Calculated properties

scalar-relativistic r²SCAN predicts that a two-atom system of uncharged Mn and Os in free space (lowest-energy spin-unrestricted solution found) has a number of excess majority-spin electrons at a distance of 0.3 Å of 3, a number of excess majority-spin electrons at a distance of 0.35 Å of 3, a number of excess majority-spin electrons at a distance of 0.4 Å of 1, a number of excess majority-spin electrons at a distance of 0.45 Å of 1, a number of excess majority-spin electrons at a distance of 0.5 Å of 3 and a number of excess majority-spin electrons at a distance of 0.6 Å of 5. scalar-relativistic r²SCAN predicts that an isolated pair of neutral Mg and Sr atoms (lowest electronic state found, spin-unrestricted) (remark: spin-contaminated, so the true ground state's may differ) has a number of excess majority-spin electrons at a distance of 0.7 Å of 0.00, a number of excess majority-spin electrons at a distance of 0.8 Å of 0.00, a number of excess majority-spin electrons at a distance of 0.9 Å of 0.00 and a number of excess majority-spin electrons at a distance of 1 Å of 0.00. scalar-relativistic r²SCAN predicts that a two-atom system of uncharged O and Te in free space (lowest-energy spin-unrestricted solution found) has a number of excess majority-spin electrons at a distance of 0.5 Å of 2, a number of excess majority-spin electrons at a distance of 0.6 Å of 0.00, a number of excess majority-spin electrons at a distance of 0.7 Å of 0.00, a number of excess majority-spin electrons at a distance of 0.8 Å of 0.00, a number of excess majority-spin electrons at a distance of 0.9 Å of 2 and a number of excess majority-spin electrons at a distance of 1 Å of 2. scalar-relativistic Hartree-Fock gives a two-atom system of uncharged Ag and Lu in free space (lowest-energy spin-unrestricted solution found) (remark: unlike r2SCAN's) a number of excess majority-spin electrons at a distance of 0.8 Å of 4, a number of excess majority-spin electrons at a distance of 1.8 Å of 2 and a number of excess majority-spin electrons at a distance of 2 Å of 2. scalar-relativistic r²SCAN predicts that a two-atom system of uncharged Zr and Mo in free space (lowest-energy spin-unrestricted solution found) (remark: spin-contaminated, so the true ground state's may differ) has a number of excess majority-spin electrons at a distance of 0.4 Å of 0.00, a number of excess majority-spin electrons at a distance of 0.45 Å of 0.00, a number of excess majority-spin electrons at a distance of 0.5 Å of 0.00 and a number of excess majority-spin electrons at a distance of 2 Å of 2. scalar-relativistic r²SCAN gives a two-atom system of uncharged V and Bi in free space (lowest-energy spin-unrestricted solution found) a number of excess majority-spin electrons at a distance of 0.3 Å of 2, a number of excess majority-spin electrons at a distance of 0.35 Å of 0.00, a number of excess majority-spin electrons at a distance of 0.4 Å of 0.00, a number of excess majority-spin electrons at a distance of 0.45 Å of 0.00, a number of excess majority-spin electrons at a distance of 0.6 Å of 0.00 and a number of excess majority-spin electrons at a distance of 0.7 Å of 0.00. scalar-relativistic r²SCAN gives a two-atom system of uncharged As and La in free space (lowest-energy spin-unrestricted solution found) a number of excess majority-spin electrons at a distance of 0.3 Å of 2, a number of excess majority-spin electrons at a distance of 0.35 Å of 2, a number of excess majority-spin electrons at a distance of 0.4 Å of 0.00, a number of excess majority-spin electrons at a distance of 0.45 Å of 0.00, a number of excess majority-spin electrons at a distance of 0.5 Å of 2 and a number of excess majority-spin electrons at a distance of 0.6 Å of 6. scalar-relativistic r²SCAN predicts that a two-atom system of uncharged Ar and I in free space (lowest-energy spin-unrestricted solution found) has a number of excess majority-spin electrons at a distance of 0.3 Å of 3, a number of excess majority-spin electrons at a distance of 0.35 Å of 3, a number of excess majority-spin electrons at a distance of 0.4 Å of 1, a number of excess majority-spin electrons at a distance of 0.45 Å of 1, a number of excess majority-spin electrons at a distance of 0.5 Å of 3 and a number of excess majority-spin electrons at a distance of 0.6 Å of 3.